Calculations on a surface O atom (bonded to Si, and to Hf of the adsorbate; 0.3 Å below the adsorbate-free surface's top heavy atom) beside the adsorbed product of the step O-Hf(NEtMe)3* + Me2NNH2 → O-Hf(NEtMe)2(NHNMe2)* + HNEtMe (earlier: Hf(NEtMe)4 binds at O-H and loses NEtMe as HNEtMe) on α-cristobalite SiO2(101) with 4.9 single silanols per nm² (coverage 0.61 per nm²) with r2SCAN+rVV10 (remark: the product may have lower forms) yield a bond length O-Si of 1.59 Å and a bond length O-Hf (to the adsorbate) of 1.99 Å.